First-principles data

Formula	Space group	Case	Theory	Remark	Result
TiSi₂O₆	C222	at 6 GPa	PBEsol	-	wavenumber of the lowest-lying optical phonon at the Brillouin zone centre (negative if imaginary) -126.0 cm-1
wurtzite AlAs	-	on the lattice of GaAs	GFN1-xTB (tight binding)	-	wavenumber of the lowest-lying optical phonon at the Brillouin zone centre (negative if imaginary) 55.41 cm-1
Zn₂SeTe	R3m	-2% biaxial strain in the (0001) plane	PBE	-	wavenumber of the lowest-lying optical phonon at the Brillouin zone centre (negative if imaginary) 45.60 cm-1
double perovskite Ba₂ZnMoO₆	-	at 16 GPa	r2SCAN	-	wavenumber of the lowest-lying optical phonon at the Brillouin zone centre (negative if imaginary) 141.8 cm-1; mean clamped-ion dielectric constant 5.024; direction-averaged n(0) 2.241; refractive index difference n_e − n_o 0.000
W₂MoO₉	Cmmm	-	PET-OMAD-S (machine-learned potential)	-	wavenumber of the lowest-lying optical phonon at the Brillouin zone centre (negative if imaginary) -306.2 cm-1
wurtzite InP	P6₃mc	at 1 GPa	PBE	-	wavenumber of the lowest-lying optical phonon at the Brillouin zone centre (negative if imaginary) 53.03 cm-1
YScInN₃	P3m1	-3% biaxial strain in the (0001) plane	PBE	-	wavenumber of the lowest-lying optical phonon at the Brillouin zone centre (negative if imaginary) 102.7 cm-1; mean clamped-ion dielectric constant 9.319
RbKHgO₂	I4mm	-1.2% uniaxial strain along [001]	PBE	-	wavenumber of the lowest-lying optical phonon at the Brillouin zone centre (negative if imaginary) 60.25 cm-1; mean clamped-ion dielectric constant 3.025; direction-averaged n(0) 1.739; refractive index difference n_e − n_o 0.236
B₂NP	P3m1	+1% uniaxial strain along [0001]	PET-OMat-S (machine-learned potential)	-	wavenumber of the lowest-lying optical phonon at the Brillouin zone centre (negative if imaginary) 263.6 cm-1
KGdMo2O6	P4/mmm	-	PET-OMat-S (machine-learned potential)	-	wavenumber of the lowest-lying optical phonon at the Brillouin zone centre (negative if imaginary) -82.25 cm-1
Co3Cu2	Immm	-	MEAM (force field)	-	wavenumber of the lowest-lying optical phonon at the Brillouin zone centre (negative if imaginary) 122.1 cm-1
WN2	P63/mmc	-	PBE	-	wavenumber of the lowest-lying optical phonon at the Brillouin zone centre (negative if imaginary) 120.9 cm-1; mean clamped-ion dielectric constant 14.13; direction-averaged n(0) 3.759
WCrO₆	P4/mbm	-	PET-OMAD-S (machine-learned potential)	-	wavenumber of the lowest-lying optical phonon at the Brillouin zone centre (negative if imaginary) -461.6 cm-1
B2CS	P3m1	-	LDA	doubtful: it relaxed to a cell whose proportions differ from the given one's by over 8%	wavenumber of the lowest-lying optical phonon at the Brillouin zone centre (negative if imaginary) 265.4 cm-1
BaSnO₃	Pm3̄m	on the lattice of SrSnO3	PBEsol	-	wavenumber of the lowest-lying optical phonon at the Brillouin zone centre (negative if imaginary) 138.4 cm-1
InAgOTe	P3m1	-	MACE-MPA-0 (machine-learned potential)	doubtful: it relaxed to a cell whose proportions differ from the given one's by over 8%	wavenumber of the lowest-lying optical phonon at the Brillouin zone centre (negative if imaginary) 29.37 cm-1
MgIn₂HfO₆	P3̄m1	+1.5% uniaxial strain along [11-20]	r2SCAN	-	wavenumber of the lowest-lying optical phonon at the Brillouin zone centre (negative if imaginary) 66.71 cm-1; mean clamped-ion dielectric constant 4.347; direction-averaged n(0) 2.085
Ga₂PAs	P3m1	+3% shear strain between [11-20] and [1-100]	PET-OMat-S+D3(BJ) (machine-learned potential)	-	wavenumber of the lowest-lying optical phonon at the Brillouin zone centre (negative if imaginary) 56.65 cm-1
KNbO₃	Pm3̄m	+1.2% uniaxial strain along [111]	LDA	-	wavenumber of the lowest-lying optical phonon at the Brillouin zone centre (negative if imaginary) -132.4 cm-1
BiPb₂TaO₆	Fm3̄m	-	PBE	-	wavenumber of the lowest-lying optical phonon at the Brillouin zone centre (negative if imaginary) -207.9 cm-1
NiAl7	I4/mmm	-	PBEsol	-	wavenumber of the lowest-lying optical phonon at the Brillouin zone centre (negative if imaginary) 79.02 cm-1
CdI2-type PtSe₂	-	-2% uniaxial strain along [0001]	rev-vdW-DF2	-	wavenumber of the lowest-lying optical phonon at the Brillouin zone centre (negative if imaginary) 161.6 cm-1
Al₂NP	P3m1	at 5 GPa	PET-OMAD-S+D3(BJ) (machine-learned potential)	-	wavenumber of the lowest-lying optical phonon at the Brillouin zone centre (negative if imaginary) 75.27 cm-1
TaSTe	F4̄3m	-	SevenNet-0 (machine-learned potential)	-	wavenumber of the lowest-lying optical phonon at the Brillouin zone centre (negative if imaginary) 47.93 cm-1